Calculated properties

We ran PBEsol (partly with r²SCAN force constants) + T-matrix and Boltzmann transport on a Pt_Zn center in OZn (neutral, 2 unpaired electrons, off-centre Pt, 1×10²⁰ cm⁻³ defects, direction-averaged) (remark: the same calculation in r2SCAN missed its lab check; leaves out scattering by the defect's spin or reorientation; sensitive to a small gap between the defect's levels) and found that its lattice thermal conductivity at 300 K (with only the defect's mass change) is 29.6 W/(m K) and its lattice thermal conductivity at 300 K (with only the defect's force-constant change) is 26.8 W/(m K).
When interstitial F in C in Fd-3m (charge -1, no free-carrier scattering, 1e20 defects/cm³) is calculated with PBEsol (partly with r²SCAN force constants) + T-matrix and Boltzmann transport (remark: the same calculation in r2SCAN missed its lab check on dopants that give free carriers; may not be converged in the phonon mesh; from a small supercell, whose images affect the defect strongly; rough, as an atom is too loosely held to be harmonic), the lattice thermal conductivity at 300 K (free paths limited by boundaries to 20 nm) is 66.2 W/(m K), the lattice thermal conductivity at 300 K (free paths limited by boundaries to 100 nm) is 198 W/(m K) and the lattice thermal conductivity at 300 K (free paths limited by boundaries to 1000 nm) is 495 W/(m K).
When a Mo_Si center in 4H-CSi (4H phase, k site of the Si sublattice, +1 charge state, spin moment 1 μB, excluding scattering by free carriers, isotropic average) is calculated with r²SCAN + T-matrix and Boltzmann transport (remark: this method missed its lab check on dopants that give free carriers; the defect's scattering is probably a little low; leaves out scattering by the defect's spin or reorientation; rough, as its electronic state depends on the k-points), the lattice thermal conductivity at 300 K (1e17 defects/cm³) is 424 W/(m K), the lattice thermal conductivity at 300 K (1e18 defects/cm³) is 397 W/(m K), the lattice thermal conductivity at 300 K (1e19 defects/cm³) is 303 W/(m K) and the lattice thermal conductivity at 300 K (1e20 defects/cm³) is 160 W/(m K).
We ran r²SCAN + T-matrix and Boltzmann transport on a Rh_Si center in beta-N4Si3 (q = +1, defect density 1×10²⁰ cm⁻³, without phonon-carrier scattering, orientational average) (remark: this method missed its lab check on dopants that give free carriers; may not be converged in the phonon mesh; this method makes the pure crystal's conductivity far too high) and found that its lattice thermal conductivity at 300 K (with only the defect's mass change) is 94.5 W/(m K).
When a Si_Te center in TeZn (charge state -2, free-carrier scattering neglected, defect concentration 1 × 10²⁰ cm⁻³) is calculated with HSE06 (partly with r²SCAN force constants) + T-matrix and Boltzmann transport (remark: the same calculation in r2SCAN missed its lab check on dopants that give free carriers; the defect's scattering is probably a little low; the change in the bonds probably reaches beyond the atoms calculated), the lattice thermal conductivity at 300 K (free paths limited by boundaries to 20 nm) is 2.43 W/(m K), the lattice thermal conductivity at 300 K (free paths limited by boundaries to 100 nm) is 4.84 W/(m K) and the lattice thermal conductivity at 300 K (free paths limited by boundaries to 1000 nm) is 9.55 W/(m K).
We ran r²SCAN + T-matrix and Boltzmann transport on a Co_Zn center in GaInO4Zn in R3m, rhombohedral (ordered cell, q = +1, 4 unpaired spins, no phonon-electron scattering, isotropic average) (remark: this method missed its lab check on dopants that give free carriers; the defect's scattering is probably a little low; leaves out scattering by the defect's spin or reorientation; the change in the bonds probably reaches beyond the atoms calculated; the real, disordered material conducts heat much less well) and found that its lattice thermal conductivity at 300 K (1e17 defects/cm³) is 24.0 W/(m K), its lattice thermal conductivity at 300 K (1e18 defects/cm³) is 24.0 W/(m K), its lattice thermal conductivity at 300 K (1e19 defects/cm³) is 23.8 W/(m K), its lattice thermal conductivity at 300 K (1e20 defects/cm³) is 22.4 W/(m K) and its lattice thermal conductivity at 300 K (1e21 defects/cm³) is 16.8 W/(m K).
When a Fe_Ga center in monoclinic Ga2O3 (octahedral Ga site, charge state +1, 2 unpaired electrons, no free-carrier scattering, 1×10²⁰ cm⁻³, direction-averaged) is calculated with HSE06 (partly with r²SCAN force constants) + T-matrix and Boltzmann transport (remark: the same calculation in r2SCAN missed its lab check on dopants that give free carriers; the defect's scattering is probably a little low; leaves out scattering by the defect's spin or reorientation; the change in the bonds probably reaches beyond the atoms calculated), the lattice thermal conductivity at 300 K (free paths limited by boundaries to 20 nm) is 5.36 W/(m K), the lattice thermal conductivity at 300 K (free paths limited by boundaries to 100 nm) is 8.54 W/(m K) and the lattice thermal conductivity at 300 K (free paths limited by boundaries to 1000 nm) is 12.8 W/(m K).